crystal	symmetry	case	theory	remark	result
tetragonal Al3GaY2Zn4	P-4m2	point defect Y_{i}^0, supercell of 30 atoms	optB88-vdW	-	density of states within about 0.4 eV of the Fermi level 0.326 states/eV per atom
cubic Ge6Rh7Yb4	Im-3m	point defect Va_{Rh}^0 (4-fold site), supercell of 34 atoms	DFT (PBEsol)	doubtful	density of states within about 0.4 eV of the Fermi level 3.354 states/eV per atom; net spin moment of the cell 1.302 μB
orthorhombic C2NbSi	Pmn2_1	point defect Va_{C}^0 (next to 3 Nb and 1 Si), supercell of 32 atoms	r²SCAN+rVV10	-	density of states within about 0.4 eV of the Fermi level 0.388 states/eV per atom
BaCa6Mg2	P4/mmm	neutral Mg vacancy, 36-atom cell	optPBE-vdW	-	density of states within about 0.4 eV of the Fermi level 1.272 states/eV per atom
tetragonal Co2Si2Zr	I4/mmm	point defect Sc_{Co}, 1 out of 10	HSE06 hybrid DFT	-	density of states within about 0.4 eV of the Fermi level 0.323 states/eV per atom
orthorhombic Ag5AuZn6	Cmmm	point defect Ga_{Zn} (next to 6 Ag and 2 Au), 1 out of 18	HSE06 hybrid DFT	-	density of states within about 0.4 eV of the Fermi level 0.212 states/eV per atom
monoclinic B2Ba2CaPt7	C2/m	point defect Va_{B}^0, supercell of 36 atoms	rev-vdW-DF2	-	density of states within about 0.4 eV of the Fermi level 0.331 states/eV per atom
orthorhombic Ga4IrLa2Rh3	C222	-	HSE06 hybrid DFT	-	density of states within about 0.4 eV of the Fermi level 0.410 states/eV per atom
Hf4Pd	I4/mmm	Mo substituting for Hf (13-fold site), 1 in 20	DFT (PBEsol)	-	density of states within about 0.4 eV of the Fermi level 0.996 states/eV per atom
tetragonal HfMoRhZr	P4mm	point defect Pd_{Rh}, 1 out of 8	HSE12	-	density of states within about 0.4 eV of the Fermi level 0.544 states/eV per atom
rhombohedral CrFe3Ta2	R-3m	-	AM05	-	density of states within about 0.4 eV of the Fermi level 1.322 states/eV per atom; spin polarisation near the Fermi level -9.12 %; largest spin moment on one atom 0.446 μB
cubic Pd7Ru	Fm-3m	-	PBEsol+SOC	-	density of states within about 0.4 eV of the Fermi level 1.582 states/eV per atom
B2 CuPd	Pm-3m	point defect W_{Cu}, 1 out of 16	r²SCAN+SOC	-	density of states within about 0.4 eV of the Fermi level 0.400 states/eV per atom
monoclinic Au3InPd	C2/c	point defect Hg_{In}, 1 out of 6	optPBE-vdW	-	density of states within about 0.4 eV of the Fermi level 0.298 states/eV per atom
trigonal BaInO6Te	P312	-	HSE06 hybrid DFT	-	density of states within about 0.4 eV of the Fermi level 0.592 states/eV per atom
Au2AgAl	P4/mmm	neutral Al-on-Au antisite, 32-atom cell	HSE06 hybrid DFT	-	density of states within about 0.4 eV of the Fermi level 0.246 states/eV per atom
Hf3Cu2Zn3	P-62m	-	rev-vdW-DF2	-	density of states within about 0.4 eV of the Fermi level 0.799 states/eV per atom
YScPd	Pnma	Au substituting for Pd, 1 in 8	HISS	-	density of states within about 0.4 eV of the Fermi level 0.801 states/eV per atom
monoclinic InSr6Zn	C2/m	point defect Sr_{In}^0, supercell of 32 atoms	BEEF-vdW	doubtful: the average over energy may be far from the value at the Fermi level itself, and can even change the other way	density of states within about 0.4 eV of the Fermi level 1.057 states/eV per atom
orthorhombic AuCa2Pt4Sn3	C222	-	HISS	-	density of states within about 0.4 eV of the Fermi level 0.319 states/eV per atom
RuB2	Pmmn	Be substituting for Ru, 1 in 8	DFT-LDA	-	density of states within about 0.4 eV of the Fermi level 0.254 states/eV per atom
monoclinic Cu2NbPt5	C2/m	point defect Pt_{Cu}^0, supercell of 32 atoms	BEEF-vdW	-	density of states within about 0.4 eV of the Fermi level 0.639 states/eV per atom
tetragonal Al4Au3SbSr2	P-4m2	point defect In_{Au} (4-fold site), 1 out of 12	HSE06 hybrid DFT	-	density of states within about 0.4 eV of the Fermi level 0.342 states/eV per atom
monoclinic Au9Ba3Sn2	C2/m	point defect Va_{Sn}^0, supercell of 28 atoms	DFT (PBEsol)	-	density of states within about 0.4 eV of the Fermi level 0.380 states/eV per atom